Simulation summary

| Compound | Method | Remark | Relative energy of substitutional Ni, referenced to the most stable Ni state there [eV] | Energy of the Ni_Ag–V_Ag pair relative to the most stable Ni state there [eV] | Relative stability of the Ni interstitial/interstitialcy (energy above the lowest-energy Ni state there) [eV] |
|---|---|---|---|---|---|
| Ni diffusion in bulk fcc Ag | RPBE | the same calculation in r2SCAN missed its lab check | 0.00 | 0.64 | 1.74 |